DFT results

- gas-phase oxidative-addition pathway from PtCl2(CO) + HI to PtHCl2I(CO): ωB97X-D3(BJ) (remark: a species has a lower, rearranged form) I···H distance for the cleaved bond in the product 2.79 angstrom, MBO of the broken I–H bond in the product 0.12, r(Pt–I) for the bond formed in the product 2.53 angstrom, MBO(Pt–I) for the new bond in the product 0.88, r(Pt–H) for the bond formed in the product 1.51 angstrom, MBO(Pt–H) for the new bond in the product 0.88